[r2SCAN] orthorhombic CoRuAs2 (Pmn21, orthorhombic): bulk modulus = 152 GPa
[r2SCAN+U] monoclinic Cu2Ti4O9(110) surface (C2/m, monoclinic), on: cation: adsorption energy of CO on a metal or metalloid ion = -0.73 eV, adsorption energy of H2O on a metal or metalloid ion = -0.94 eV, adsorption energy of CO on a metal or metalloid ion less that of H2O = 0.21 eV